Computed values

Crystal; Theory; Remark; Valence offset (film less substrate) [eV]; Conduction offset (film less substrate) [eV]
R-3m KTbS₂(0001)/Pm-3m BaSnO₃(100), lattice match 3; r²SCAN+rVV10 with HSE06 band edges; 4f levels left out; 2.09; 2.65
P4/nmm LaCuOS(102)/P-4m2 AlGaAs₂(100) [zincblende (110)]; r²SCAN+rVV10 with HSE06 band edges; -; -0.495; 0.612